Within HSE06, lanthanum on the barium site in BaAu2O2 [Fddd] (on 1 of 6 sublattice sites) is found to have a computed largest energy gap near the Fermi level of 2.036 eV and a computed E_gap (HOMO-LUMO) of 0.000 eV.
Within HSE06, Lu substituting for Pt in PtS [P42/mmc] (1 in 16) is found to have a computed largest energy gap near the Fermi level of 1.427 eV and a computed E_gap (HOMO-LUMO) of 0.000 eV. In the lab, undoped PtS (P42/mmc) shows a band gap of 0.64 eV (thermal gap).
Selenium on the nitrogen site (next to 1 Al, 2 Ga and 1 Sc) in ordered Sc0.25Ga0.5Al0.25N [Amm2] (on 1 of 16 sublattice sites) was studied in HSE06, where its computed largest energy gap near the Fermi level equals 2.823 eV and its computed E_gap (HOMO-LUMO) equals 0.000 eV.
MgCdZnS3 [Cm] was studied in r2SCANh, where its computed largest energy gap near the Fermi level equals 3.174 eV and its computed E_gap (HOMO-LUMO) equals 3.174 eV.
Within HSE06, germanium on the phosphorus site (site 3 of 8) in ordered In0.5Ga0.25Al0.25P [Pm] (on 1 of 16 sublattice sites) (remark: doubtful: a missing or small moment may come from starting with too little spin, or none) is found to have a computed largest energy gap near the Fermi level of 1.438 eV, a net spin magnetisation per cell of 0.000 μB and a largest local spin magnetic moment μ_spin of 0.000 μB. Measurements on undoped In0.5Ga0.25Al0.25P (alloy, F-43m) find a band gap of 2.25 eV (disordered alloy, at direct-indirect crossover composition).
Cs8LiNi11S16 [Amm2] was studied in r2SCAN, where its computed largest energy gap near the Fermi level equals 0.722 eV and its computed E_gap (HOMO-LUMO) equals 0.000 eV.
Within OFR2, vanadium on the nickel site (site 2 of 2) in ScSbNi2O6 [R3] (on 1 of 8 sublattice sites) is found to have a computed largest energy gap near the Fermi level of 1.166 eV and a computed E_gap (HOMO-LUMO) of 0.386 eV.
Within DSH, a neutral missing oxygen atom (next to 1 Fe) in ScBiFe2O6 [Amm2] (periodic cell with 30 atoms) (remark: not the ground state) is found to have a computed largest energy gap near the Fermi level of 3.290 eV, a computed E_gap (HOMO-LUMO) of 3.290 eV, a net spin magnetisation per cell of 28 μB and a largest local spin magnetic moment μ_spin of 4.213 μB.
Within PBE0@PBE, ordered Ge0.5Si0.5C [R3m] is found to have a computed largest energy gap near the Fermi level of 1.740 eV and a computed E_gap (HOMO-LUMO) of 1.740 eV.
NbSi7N8O4 [P1] (middle pair) was studied in HISS (remark: doubtful), where its computed largest energy gap near the Fermi level equals 2.964 eV.
ordered CuGa0.75Al0.25Se2 [P1] was studied in M05, where its computed largest energy gap near the Fermi level equals 2.635 eV and its computed E_gap (HOMO-LUMO) equals 2.635 eV.
Sulfur on the oxygen site (site 3 of 4) in mullite-type Bi2Fe4O9 (on 1 of 18 sublattice sites) was studied in HSE06 (remark: not the ground state), where its computed largest energy gap near the Fermi level equals 2.262 eV, its computed E_gap (HOMO-LUMO) equals 2.262 eV, its net spin magnetisation per cell equals 40 μB and its largest local spin magnetic moment μ_spin equals 4.187 μB. Experiment gives undoped Bi2Fe4O9 (Pbam) a band gap of 2.1 eV (approximate value).
Ca4SmB3O10 [Cm] was studied in r2SCAN, where its computed largest energy gap near the Fermi level equals 2.181 eV and its computed E_gap (HOMO-LUMO) equals 0.695 eV.
The neutral tellurium self-interstitial in LaAuSTe [Pbcm] (periodic cell with 32 atoms) was studied in DD-PBE0, where its computed largest energy gap near the Fermi level equals 1.119 eV and its computed E_gap (HOMO-LUMO) equals 1.119 eV.
A neutral missing lithium atom in LiGaO2 [I-42d] (periodic cell with 32 atoms) was studied in LDA, where its computed largest energy gap near the Fermi level equals 3.061 eV and its computed E_gap (HOMO-LUMO) equals 0.000 eV. Experiment gives undoped LiGaO2 (Pna21) a band gap of 5.2 eV.
Within HSE06, ordered In0.25Al0.75As0.5Sb0.5 [Cmm2] is found to have a computed largest energy gap near the Fermi level of 1.148 eV and a computed E_gap (HOMO-LUMO) of 1.148 eV.
Within RS-DDH, boron on the silicon site in SiWO5 [C2/c] (on 1 of 4 sublattice sites) (remark: doubtful: a hybrid seldom loses a moment, so this one has probably kept a false state from its start) is found to have a computed largest energy gap near the Fermi level of 3.759 eV, a computed E_gap (HOMO-LUMO) of 0.000 eV, a net spin magnetisation per cell of 0.000 μB and a largest local spin magnetic moment μ_spin of 0.000 μB.
In4GaP5 [I-4] was studied in HSE06, where its computed largest energy gap near the Fermi level equals 1.578 eV and its computed E_gap (HOMO-LUMO) equals 1.578 eV. In experiments on Ga0.2In0.8P (alloy, F-43m), the band gap is 1.54 eV (single crystal, 300 K, direct, absorption).
Cs3ZnH5 [I4/mcm] was studied in r2SCAN, where its computed largest energy gap near the Fermi level equals 3.124 eV and its computed E_gap (HOMO-LUMO) equals 3.124 eV.
Within HSE06, NaSr4B3N6 [Im-3m] is found to have a computed largest energy gap near the Fermi level of 3.108 eV and a computed E_gap (HOMO-LUMO) of 3.108 eV.
Sulfur on the oxygen site in FrNbOBr4 [C2] (on 1 of 5 sublattice sites) was studied in HSE06 (remark: doubtful: the cell isn't fully relaxed), where its computed largest energy gap near the Fermi level equals 2.869 eV and its computed E_gap (HOMO-LUMO) equals 2.869 eV.
BaCaZnSe3 [Cmcm] was studied in HSE06, where its computed largest energy gap near the Fermi level equals 2.775 eV and its computed E_gap (HOMO-LUMO) equals 2.775 eV.
Within LC-ωPBE, phosphorus on the selenium site in MnHgC4N4Se4 [P1] (on 1 of 8 sublattice sites) (remark: doubtful: the run may have ended in a false, metastable or unconverged electronic or spin state) is found to have a computed largest energy gap near the Fermi level of 6.880 eV, a computed E_gap (HOMO-LUMO) of 6.880 eV and a net spin magnetisation per cell of 11 μB.
A neutral Cu-on-Ag antisite in Ag3CuF8 [R-3m] (24-atom cell) was studied in PBEsol, where its computed largest energy gap near the Fermi level equals 1.982 eV and its computed E_gap (HOMO-LUMO) equals 0.000 eV.